Computed values

HISS predicts that V_O near the interface of m-HfO2 (001) over amorphous SiO2 (0.2 Å into the monoclinic HfO2 from interface 1, at a site bonded to 2 Hf + 1 Si) (remark: one site in one model; a metastable level in HSE06; the same calculation in HSE06 missed its lab check) has a transition level above valence band of monoclinic HfO2 (+1/0) of 3.30 eV.